Calculated properties

CuScTe2 in R3m was studied in r2SCAN, where its wavenumber of the lowest-lying optical phonon at the Brillouin zone centre (negative if imaginary) equals 27.29 cm-1.
ordered Ba0.5Sr0.5Zn2InGa in Amm2, no. 38 was studied in PBEsol, where its wavenumber of the lowest-lying optical phonon at the Brillouin zone centre (negative if imaginary) equals 11.84 cm-1.